Simulation summary

* indium(III) phosphide, diffusion of interstitial tin, q = 0: r²SCAN migration energy E_m for 3D transport 0.84 eV
* silicon carbide, diffusion of interstitial tungsten, 4H, q = 0: RPA+ on HSE06's orbitals (remark: this method missed its lab check) diffusion barrier in the (0 0 1) plane 3.25 eV
* Bi8Se9 (R-3m), selenium diffusion via vacancies, path: the easiest: r2SCAN+rVV10 on a learned potential's paths diffusion energy barrier 1.24 eV
* HfSiO4, H migration by the interstitial mechanism, zircon-type, charge -1: RPA+ on HSE06's orbitals (remark: this method missed its lab check) migration energy E_m for 3D transport 0.37 eV
* molybdenum disulphide, diffusion of interstitial oxygen, bulk 2H, q = 0: RPA+ on HSE06's orbitals (remark: The program warned of gap_may_close; this method missed its lab check) diffusion barrier in the (0 0 1) plane 1.74 eV
* zirconium dioxide (P21/c), diffusion of interstitial tantalum, monoclinic, q = +2, unpaired electrons: 1: HSE migration energy (E_m) parallel to [1 0 1] 2.69 eV
* cobalt (P63/mmc), cobalt-vacancy-assisted migration of cobalt-site platinum, hcp: r²SCAN (remark: In r2SCAN this host's supercell distorts by itself, as its close-packed layers shift by about 0.02 Å into pairs, which gains about 0.3 eV) migration barrier for 3D percolation 0.92 eV, maximum saddle-point energy of jumps in which the solute moves 0.92 eV, diffusion activation energy 2.58 eV [experimental value: Co (phase not stated): activation energy of diffusion 279.3 kJ/mol (polycrystal, for Pt, 1354 to 1481 K, ferromagnetic and paramagnetic ranges, radiotracer)]
* KC6O3NH2Cl2 (P-1), potassium diffusion via vacancies, ion charge: 1, path: the easiest: HSE06 on a learned potential's paths diffusion energy barrier 0.35 eV
* aluminum oxide (R-3c), diffusion of interstitial potassium, corundum, q = +1: HSE migration energy in the (0 0 1) plane 2.81 eV
* SiGe (F-43m), diffusion of interstitial zirconium, ordered zinc-blende, q = 0, unpaired electrons: 2: r²SCAN migration barrier for 3D percolation 2.09 eV
* BeO, Fe migration by the interstitial mechanism, wurtzite, charge 0, unpaired electrons: 2: RPA+ on HSE06's orbitals (remark: this method missed its lab check) diffusion barrier in the (0 0 1) plane 0.52 eV
* zinc telluride, zinc-vacancy-assisted migration of zinc-site cadmium, q = -2: r²SCAN (remark: this method missed its lab check) migration energy E_m for 3D transport 1.39 eV
* boron nitride (F-43m), diffusion of interstitial aluminum, zinc-blende, q = +1: r²SCAN (remark: At the highest saddle the closed shell isn't the lowest electronic state) migration barrier for 3D percolation 4.08 eV
* GaP, Co migration by the interstitial mechanism, zinc-blende, charge 0, unpaired electrons: 1: RPA+ on r2SCAN's orbitals (remark: The search reached its limit of time before it had tried every likely hop, so a lower path is likelier than usual) migration energy E_m for 3D transport 0.20 eV
* carbon, carbon-vacancy-assisted migration of carbon-site antimony, diamond-cubic, q = -1: r²SCAN (remark: r2SCAN's barrier changed by -0.91 eV from the smaller supercell to the larger, so it may not be converged in the cell's size; this method missed its lab check) migration energy E_m for 3D transport 10.07 eV
* germanium, diffusion of interstitial sulfur, q = 0: RPA+ on HSE06's orbitals (remark: The program warned of gap_may_close) migration energy E_m for 3D transport 1.51 eV